crystal	space group	method	calculated band gap [eV]
hexagonal FrLuTe2	P6_3/mmc, No. 194	DFT-PBEsol	1.1